{"compound": "(010)-oriented SnBiSe3 surface", "space_group": "P2_1/m, No. 11", "system": "6.0 Å film", "method": "PBEsol", "E_vac − EF [eV]": 4.94}